According to PET-MAD-S 1.6 (machine-learned potential), Cu2ZnSiS2Te2 (space group C2, No. 5) (+1.5% biaxial strain in the (001) plane, other dimensions held) (remark: without LO-TO splitting) has a maximum zone-center phonon frequency (no LO-TO splitting) of 419 1/cm.

According to DFT-PBEsol, GdNbO4 (space group I41/amd) (remark: without LO-TO splitting) has a maximum zone-center phonon frequency (no LO-TO splitting) of 886 1/cm.

At the SevenNet-0 (machine-learned potential) level, Cd2HgO3 (space group R-3m, No. 166) (remark: without LO-TO splitting) shows a maximum zone-center phonon frequency (no LO-TO splitting) of 637 1/cm.

At the SG4 level, KGeSb (space group R3m, No. 160) (remark: without LO-TO splitting) shows a maximum zone-center phonon frequency (no LO-TO splitting) of 219 1/cm.

According to DFT (r2SCAN), NbRuIrCo (space group Pmmm, No. 47) (at 3 GPa) (remark: without LO-TO splitting) has a maximum zone-center phonon frequency (no LO-TO splitting) of 213 1/cm.

According to hybrid DFT (HSE06), TiNbMoGe (space group P4mm, No. 99) (remark: without LO-TO splitting) has a maximum zone-center phonon frequency (no LO-TO splitting) of 280 1/cm.

According to DFT-PBEsol, TiV4W (space group F-43m, No. 216) (remark: without LO-TO splitting) has a maximum zone-center phonon frequency (no LO-TO splitting) of 401 1/cm.

At the hybrid DFT (HSE06) level, PdSbAs (space group Pmn21, No. 31) (remark: without LO-TO splitting) shows a maximum zone-center phonon frequency (no LO-TO splitting) of 236 1/cm.

At the rVV10 level, MoVS3Te (space group P3m1) (remark: without LO-TO splitting) shows a maximum zone-center phonon frequency (no LO-TO splitting) of 425 1/cm.

According to rVV10, Ni5BiTe2 (space group I4/mmm, No. 139) (remark: without LO-TO splitting) has a maximum zone-center phonon frequency (no LO-TO splitting) of 225 1/cm.

At the r2SCAN+D3(BJ) level, Bi2ScAlO6 (space group R3) (+1.5% biaxial strain in the (0001) plane, other dimensions held) (remark: without LO-TO splitting) shows a maximum zone-center phonon frequency (no LO-TO splitting) of 701 1/cm.

At the DFT-PBEsol level, CuNiO2 (space group C2/m, No. 12) (-1% biaxial strain in the (001) plane) (remark: without LO-TO splitting) shows a maximum zone-center phonon frequency (no LO-TO splitting) of 446 1/cm.

At the MACE-MPA-0+D3(BJ) (machine-learned potential) level, YInSe3 (space group R3m) (remark: without LO-TO splitting) shows a maximum zone-center phonon frequency (no LO-TO splitting) of 245 1/cm.

At the DFT-PBEsol level, In3BN3P (space group P3m1) (remark: doubtful; without LO-TO splitting) shows a maximum zone-center phonon frequency (no LO-TO splitting) of 903 1/cm.

At the DFT-PBEsol level, ordered AlP0.5Sb0.5 (space group Pmc21, No. 26) (-1.2% uniaxial strain along [001]) (remark: without LO-TO splitting) shows a maximum zone-center phonon frequency (no LO-TO splitting) of 426 1/cm.

At the SevenNet-0 (machine-learned potential) level, Pd9InSb2 (space group P-3m1, No. 164) (+4.5% shear strain between [0001] and [1-100]) (remark: without LO-TO splitting) shows a maximum zone-center phonon frequency (no LO-TO splitting) of 173 1/cm.